First-principles data

[r²SCAN+rVV10] C13H12Cl3N3Zn (P-1): field gradient Vzz (Zn) = -2.62 ×10²¹ V/m², field gradient's asymmetry (Zn) = 0.47, quadrupole coupling size (Zn) = 7.72 MHz, highest NQR line (Zn) = 2.23 MHz
[r²SCAN] Ga12 La2 Ni1 (P4/nbm): mean interband ε2 from 800 to 2500 nm = 46
[r²SCAN+rVV10] F1 In1 O2 Sn1 (P4mm): mean Bader basin volume (In) = 12.8 Å³, mean Bader basin volume (Sn) = 22.1 Å³, mean Bader basin volume (O) = 13.6 Å³, mean Bader basin volume (F) = 13.9 Å³
[r²SCAN shifted to the HSE06 gap] Ba2 O3 Ru1 (Immm): refractive index at 589 nm (along a) = 2.78, refractive index at 589 nm (along b) = 2.87, refractive index at 589 nm (along c) = 2.46
[r²SCAN+U] Rb₂Mn(SeO₄)₂·6H₂O (P2₁/c): other spins edge below the valence band top = 1.86 eV, other spins edge above the conduction band bottom = 0.06 eV
[r²SCAN] Cd1 F8 Ge1 Na2 (Cmmm): hole mass (along a) = 1.1 m_e, hole mass (along c) = 2.4 m_e
[r²SCAN] Co1 La4 Sn1 (C2/m): mean Bader basin volume (La) = 28.6 Å³, mean Bader basin volume (Co) = 21.1 Å³, mean Bader basin volume (Sn) = 44.6 Å³
[r²SCAN+rVV10] Ba3 Bi2 (I-42d): distance to the next valence band = 0.00 eV
[r²SCAN shifted to the HSE06 gap] Ag3 Np1 Rh2 S6 (C2/m): theoretical onset above band gap = 0.23 eV, onset of direct absorption at 10 per μm = 1.31 eV, direct absorption at 589 nm = 23 per μm, efficiency of an ideal solar cell 0.5 μm thick by direct absorption = 24.0 %
[r²SCAN shifted to the HSE06 gap] stannite Cu2CdSnS4 (I-42m): refractive index at long wavelengths = 2.83, electronic permittivity = 7.99, refractive index at 589 nm = 3.03, birefringence at long wavelengths = 0.174, birefringence at 589 nm = 0.130, onset of direct absorption at 1 per μm = 1.08 eV
[r²SCAN] In1 Ni1 Sr1 (Pnma): mean Bader basin volume (Sr) = 19.6 Å³, mean Bader basin volume (Ni) = 22.8 Å³, mean Bader basin volume (In) = 27.2 Å³
[r²SCAN] Au5 Bi2 Si2 (P-1): states at the Fermi level = 0.30 per eV per atom
[r²SCAN+rVV10] Ag4 Cl7 Fr1 (Immm): theoretical band gap = 0.00 eV
[r²SCAN] Ce2Ni2In (P4/mbm): nearest neighbours (Ni–Ni) = 2.67 Å, nearest neighbours (Ce–Ni) = 2.80 Å, nearest neighbours (Ni–In) = 2.97 Å
[r²SCAN] Ir1 Ni1 Ti1 Zn1 (F-43m): wavelength (dip in reflectance) = 520 nm, reflectance (dip in reflectance) = 48 %
[r²SCAN+rVV10] CdH₁₀C₈O₁₂ (P-1): hole density of states mass = 5.2 m_e, effective density of valence states at 300 K = 2.9e+20 per cm³, distance to the next valence band = 0.21 eV
[r²SCAN] Zr3Cu2Si4 (C2/m): permittivity at 633 nm (ε1) = 4.7, permittivity at 633 nm (ε2) = 22
[r²SCAN+U] Ba1 Co1 Cr2 O8 (C2/m): volume = 15.4 Å³ per atom
[r²SCAN+rVV10] Br1 K2 O1 Rb1 (P4/mmm): formation energy = -1.50 eV per atom
[r²SCAN] Ca1 Cu2 H6 Sr1 (C2/c): formation energy = -0.36 eV per atom
[r²SCAN] La2ZnPdO6 (R-3): theoretical band gap = 1.80 eV
[r²SCAN] Fe2WSi (P4/mmm) (remark: With all its spins parallel, the crystal lies 108 meV per spin above this order in r2SCAN, which is far less than in the model. So its spins don't follow the model, and none of these values can be relied on): Neel temperature = 843 K, mean field temperature = 1130 K, Curie Weiss temperature = -720 K, magnon bandwidth = 458 meV, fastest magnon speed = 85 km/s
[r²SCAN+U] Fe2 Ni1 O12 P3 (R-3c): nearest neighbours (P–O) = 1.52 Å, nearest neighbours (Fe–O) = 1.91 Å, nearest neighbours (Ni–O) = 2.11 Å
[r²SCAN+rVV10] C18H12Dy2O14 (P-1): electron effective mass = 3.70 electron masses